Simulation summary

We ran r2SCAN on the neutral point defect Vac<sub>Al</sub> in SrAl<sub>2</sub>As<sub>2</sub> (P6<sub>3</sub>/mmc) (aluminum-rich environment) and found that its energy of formation is 2.27 eV.
When the neutral point defect Vac<sub>Sn</sub> in CaNi<sub>4</sub>Sn<sub>2</sub> (I4/mcm) (tin-rich environment) is calculated with r2SCAN (remark: ends as Ni on Sn's site beside a vacancy of Ni), the energy of formation is 2.05 eV.